Calculated properties

a mean-field microkinetic model on optB88-vdW//rev-vdW-DF2 (worse than guessing on published processes) predicts that NiSi thermal ALD on Ni/Si-terminated NiSi(111) using Ni(allyl)Cp followed by Si2H6 (doses: 10 Pa for 2 s then 100 Pa for 10 s, with 5 s purges) (remark: this model missed its lab check; the model has no sink for the precursor's carbon, so any that stays limits growth; no growth of NiSi, with solid SiC favoured; that may be false, as this functional puts deposition too far uphill) has a net Ni growth per cycle (400 °C) of 0.00 atoms/nm² and a net Si growth per cycle (400 °C) of 0.00 atoms/nm².
a mean-field microkinetic model on r²SCAN+rVV10//rev-vdW-DF2 (worse than guessing on published processes) predicts that thermal ALD of Ni2Si on Ni-terminated δ-Ni2Si(100) (axes b < a < c) from Ni(Me-amd)2, then SiH3N(CH3)2 (doses: 10 Pa for 2 s then 100 Pa for 10 s, with 5 s purges, Me-amd: N,N'-dimethylacetamidinate) (remark: this model missed its lab check; growth from the precursor alone may be false; the precursor already loosens a ligand as it lands; the model has no sink for the precursor's carbon, so any that stays limits growth; saturation is unsure, as dense layers rebuild the surface; unlimited, CVD-like growth from an endless supply of gas, off the film's composition, with solid C favoured) has a net Ni growth per cycle (400 °C) of 130000 atoms/nm² and a net Si growth per cycle (400 °C) of 270000 atoms/nm².